Simulation summary

r²SCAN gives rhombohedral Bi<sub>2</sub>MgSnO<sub>6</sub> in R3 a formation enthalpy of -1.79 eV per atom.
r²SCAN predicts that tetragonal Rh<sub>3</sub>Pd in P4/mmm has a V/N of 14.0 Å³ per atom.